Calculated properties

When C substituting for Si close to the interface between SiO2 and 4H-SiC(1-100) (1.3 Å into the amorphous SiO2 from interface 1, at a site bonded to 4 O) is calculated with DFT-HSE06 (remark: one site in one model; this method missed its lab check), the Fermi-contact term A_iso for O-17, atom of highest spin density, q = +1 is -42.4 MHz.
When interstitial oxygen close to the interface of o-Hf0.5Zr0.5O2(100) with amorphous SiO2 (0.4 Å into the orthorhombic Hf0.5Zr0.5O2 from interface 2, bonded to 1 Hf + 1 Si + 1 Zr at charge +2, bonded to 1 Hf + 1 Si + 1 Zr at charge -2) is calculated with DFT-HSE06 (remark: one site in one model; the defect moves or rebonds away from this site; this method missed its lab check), the Fermi-contact term A_iso for O-17, atom of highest spin density, q = -1 is -109.2 MHz.
When O_i near the a-HfO2/a-InGaZnO4 interface (6.1 Å into the amorphous InGaZnO4 from interface 1, bonded to 1 In + 1 O + 1 Zn at charge 0, bonded to 3 Ga + 1 In at charge -2) is calculated with DFT-HSE06 (remark: one site in one model; this method missed its lab check), the Fermi-contact term A_iso for O-17, atom of highest spin density, q = -1 is -30.3 MHz.